compound; symmetry; theory; crystal density [g/cm^3]; formation energy ΔEcp relative to the most competing phases [meV atom⁻¹]; E_coh [eV atom⁻¹]; DOS at EF [per eV per atom]
cesium hafnium selenide CsHf2Se6; Immm, no. 71; r2SCAN; 6.72; 46; 4.48; 0.07